Compound & System & Functional & Remark & Net Rh growth per cycle (100 °C) [atoms/nm²] & Net Rh growth per cycle (200 °C) [atoms/nm²] & Net Rh growth per cycle (300 °C) [atoms/nm²] & Net Rh growth per cycle (400 °C) [atoms/nm²] \\
\hline
O3-based thermal ALD of rhodium on Rh(211) from the acetylacetonate precursor Rh(C2H4)2(acac) & doses: 10 Pa for 2 s then 100 Pa for 10 s, with 5 s purges, acac: acetylacetonate & a mean-field microkinetic model on optB88-vdW//rev-vdW-DF2 (worse than guessing on published processes) & this model missed its lab check; every site acts as a step edge in the model; the model has no sink for the precursor's carbon, so any that stays limits growth; saturation is unsure, as dense layers rebuild the surface; self-limited growth & 1.8 & 3.9 & 4.2 & 3.5 \\